Computed values

Q: What does RPBE//r2SCAN+rVV10 give for the reaction Mg(C5H5)2(g) + H* → MgC5H5* + C5H6(g) (exchange with a surface group; the molecule's C atom bonds to the surface group's H atom, and the rest of the molecule stays on the surface) at a surface Ga atom on H-covered GaN(0001) (H on three top atoms in four, 1.05 nm² cell) (remark: not checked against measurements; crowded by its periodic images; other bonds change too)?
A: The Ea, largest rise from a local minimum to a saddle point is 1.46 eV.

Q: What does RPBE//r2SCAN+rVV10 give for the reaction O-Zr(NEt2)3* + H2O → O-Zr(NEt2)2(OH)* + HNEt2 (co-reactant's ligand exchange; following O-H* + Zr(NEt2)4 → O-Zr(NEt2)3* + HNEt2; the grafted Zr is bonded to two O of the surface) on (-111) surface of monoclinic ZrO2, hydroxylated with 4.5 bridging OH per nm² (1.33 nm² cell) (remark: r2SCAN+rVV10 missed its lab check on barriers; the barrier may be largely the molecule's release from another site)?
A: The Ea (from the adsorbed state) is 1.11 eV and the ΔETS (vs. separated reactants) is 0.58 eV.